Ba2P (space group I4/mmm) (fixed Ba2As cell) was studied in HSE06, where its softest optical mode frequency at q = 0 (negative if unstable) equals -48.66 cm^-1.

Zr3RuCd2 (space group P4/mmm) (on the lattice of Ti3RuCd2) was studied in vdW-DF, where its density of electronic states g(E) within roughly 0.2 eV on either side of the Fermi level equals 0.870 states/eV per atom.

LaZnSbN (space group R3m) (fixed LaZnAsN cell) was studied in HSE06, where its density of electronic states g(E) within roughly 0.2 eV on either side of the Fermi level equals 0.293 states/eV per atom and its ⟨vF⟩ equals 6.702 10⁵ m/s.

Sr2CdO3 (space group P-3m1) was studied in LDA (remark: doubtful: it includes the strain energy of another functional's geometry), where its heat of formation equals -2.44 eV atom⁻¹.

Within r2SCAN, Ge3TiO8 (space group Pmmm) is found to have a volume of 9.6 Å3/atom.

Ti2TaAl (space group Fm-3m) was studied in rev-vdW-DF2 (remark: doubtful: it includes the strain energy of another functional's geometry), where its heat of formation equals -0.17 eV atom⁻¹.

In the lab, KNbO3 (orthorhombic, Amm2) shows a thermal conductivity of 4 W/(m K). Within PBEsol, rhombohedral KNbO3 (space group R3m) is found to have a softest optical mode frequency at q = 0 (negative if unstable) of 177.6 cm^-1, a lattice thermal conductivity at 300 K, averaged over x, y and z of 8.608 W/(m K), a κ_lat ⊥ c at 300 K of 8.673 W/(m K), a κL along the c axis at 300 K of 8.479 W/(m K) and a κl,avg (300 K, no isotope scattering) of 8.655 W/(m K).

Within LDA, CrFe2Pd2 (space group I4/mmm) (at 4.5 GPa) (remark: doubtful: the result may owe much to the strain of another method's geometry) is found to have a density of electronic states g(E) within roughly 0.2 eV on either side of the Fermi level of 1.175 states/eV per atom, a spin polarization near the Fermi level of -12.57 % and a max. atomic spin moment ms of 2.256 μB.

Hg3ZnTe4 (space group Amm2) (under an applied pressure of 2 GPa) was studied in PBEsol (remark: without LO-TO splitting), where its highest phonon wavenumber at q = 0 (without LO–TO splitting) equals 177 cm^-1.

Ba4ZnCd3Sn4 (space group Imm2) was studied in r2SCAN, where its average distance from Cd to its 3 nearest neighbors equals 2.842 Å.

Within HSE06, CdZn3SeTe3 (space group R3m) (under an applied pressure of 2 GPa) is found to have a theoretical min. direct gap of 1.943 eV.

Rb2CdF4 (space group I4/mmm) was studied in HSE06+BSE, where its lowest direct exciton binding energy equals 1.744 eV, its lowest optically allowed excitonic transition energy equals 5.193 eV and its index of refraction n at a wavelength of 589 nm accounting for electron-hole attraction equals 1.525.